Within LAK on r2SCAN geometries, an In atom (bonded to 5 O; 3.18 Å from the defect) at an O vacancy holding one H (charge -1; as H on metal; the missing O was bonded to 4 In; nearest metals In at 1.7 Å, In at 1.9 Å, In at 2.6 Å, In at 2.6 Å and In at 4.0 Å) in In-Ga-Zn oxide (amorphous, 10:1:1 metal atomic ratio) (remark: such values missed their lab check, which had only other elements; a learned potential made the glass; it may ionize in a larger cell; metals trap two of the electrons, and in HSE06 such forms are almost never as stable as charge +1) is found to have a quadrupole coupling C_Q of ¹¹⁵In of -152 MHz.
C on O's site next to Ca on Al's site in α-Al2O3 (R-3c) (in its lowest form at each charge) was studied in HSE (remark: not checked against measurements), where its lowest principal value of the elastic dipole (positive if it expands the crystal) (charge +1, Fermi level at the valence band top) equals 20.5 eV, its middle principal value of the elastic dipole (positive if it expands the crystal) (charge +1, Fermi level at the valence band top) equals 25.5 eV and its highest principal value of the elastic dipole (positive if it expands the crystal) (charge +1, Fermi level at the valence band top) equals 41.8 eV.
the gas-phase abstraction WOF4 + GeH3 → WOF3 + GeH3F was studied in PBE0-D3(BJ)//ωB97X-D3(BJ) (remark: the same calculation in ωB97M-V missed its lab check on activation energies; the saddle lies below the separated products; strong spin-orbit coupling is left out), where its activation enthalpy at 298 K (from separated reactants, doublet path) equals 7.0 kJ/mol.
Within r2SCAN+rVV10, MgCp2 adsorbed on bare anatase TiO2(101) (undissociated, 0.86 molecules/nm²) (remark: partly dissociated, with a bond stretched by over 18%) is found to have a net Bader charge on the adsorbate of 0.48 e and a vacuum level shift on adsorption of -0.05 eV.
Within RPBE, RuSi (Pm-3m) (in compression along [110], other stresses relaxed) (remark: past the first instability in r2SCAN) is found to have a true compressive stress (at 10% compressive strain) of 32.6 GPa, a true compressive stress (at 12% compressive strain) of 36.9 GPa, a true compressive stress (at 13.1% compressive strain) of 37.2 GPa, a true compressive stress (at 13.6% compressive strain) of 37.1 GPa, a true compressive stress (at 14% compressive strain) of 36.7 GPa and a true compressive stress (at 14.5% compressive strain) of 36.2 GPa.
The band of the bend of OH bonded to Si (mixed with the Si-O stretch of OH bonded to Si; the 2nd highest in wavenumber of 3 such; 2 modes per cell) on amorphous SiO2 with 4.1 OH per nm² (1.5 nm² cell) was studied in r2SCAN+rVV10 (remark: such values missed their lab check in r2SCAN+rVV10; one small patch, and a learned potential made the glass), where its harmonic wavenumber of the band's lowest mode equals 985 cm-1, its harmonic wavenumber of the band's highest mode equals 997 cm-1, its harmonic wavenumber (as seen by a field normal to the surface) equals 995 cm-1 and its harmonic wavenumber (as seen by a field parallel to the surface) equals 987 cm-1.
Within harmonic transition-state theory on RPBE//rev-vdW-DF2, the reaction HCN* → CH* + N* on Si-terminated NbSi2(10-12) precovered with 3.9 Cl per nm² (1.53 nm² cell) (remark: the barrier may be far too high, as the path may not begin at the reactant's lowest pose; any barrier to entering the layer is left out) is found to have a log10 of the reaction probability per collision from the gas (300 °C, if the layer doesn't block it) of -1.0.
Within optB86b-vdW on r2SCAN geometries, yttrium diffusing by the vacancy mechanism in Mo2C (molybdenum carbide) (Pbcn) (substituting for Mo, with an Mo vacancy partner, cell setting a < c < b) (remark: not checked against measurements; activation energies built on it missed their lab check) is found to have a migration barrier (along [001]) of 3.48 eV, a upper bound on the migration barrier (in all three dimensions) of 3.61 eV and a top of the highest hop in which the guest moves (above the lowest guest-vacancy pair) of 2.98 eV.
Within RPBE at r2SCAN's lattice, Be on Ga's site in zinc-blende GaP (F-43m) (charge -1, Td symmetry, local vibrational mode: the highest of 3, 3-fold degenerate) is found to have a harmonic wavenumber (64-site cell, one k-point) of 525 cm-1.
Within RPBE ΔSCF on r2SCAN+rVV10 geometries, a surface Co atom (bonded to 9 Co, and to Al of the adsorbate; 0.2 Å above the adsorbate-free surface's top heavy atom; one of 2 alike) beside the adsorbed product of the step AlHMe2 → AlMe2* + H* on clean Co(0001) (surface coverage 1.19 nm⁻²) (remark: its lab check passed, but had no case like this; its calibration, in a metal, may not carry over; the product may have lower forms; about the mean of a spin-split line) is found to have a core-level Co 2p3/2 binding energy (from the Fermi level, calibrated to one measured line) of 778.16 eV.
Within HSE06 on r2SCAN+rVV10 geometries, polar orthorhombic (Pca21) Hf0.5Zr0.5O2 with Be on 3.12% of the cation sites and compensating vacancies on 1.56% of the O sites ((001) film at 0% biaxial strain, one quasi-random Zr16Hf15BeO63 cell, lowest unconstrained path found for polarization reversal in 32 formula units) (remark: not checked against measurements) is found to have a switching barrier of 29.0 meV per formula unit.
Within HSE, a cadmium-for-indium substitution (Cd_In) in bixbyite In2O3 (Ia-3) (In sublattice position coordinated by 6 O atoms, mean separation 2.19 Å, total spin magnetization 2 μB (charge state +1), 1 μB (charge state 0)) (remark: the same atoms are lower as another defect; such barriers missed their lab check, and real ones can be far lower) is found to have a Marcus capture barrier (electron capture at charge +1) of 0.93 eV.